| Crystal | Space group | Theory | Net moment [μB per atom] |
|---|---|---|---|
| CaY3Ga2 | Pmc21 | r2SCAN | 0.00 |
| Fe₃Sb₄O₆F₆ | R3m | r2SCAN+U | 0.00 |
| Zn₅NiTi | P4/mmm | r2SCAN | 0.00 |
| GdLa₃O₄Br₄ | P4mm | r2SCAN | 0.00 |